DFT results

- orthorhombic Ni3Ti2Sb3 (space group Imm2), (100) face, without spin polarization: r²SCAN E_vac − E_F 4.40 eV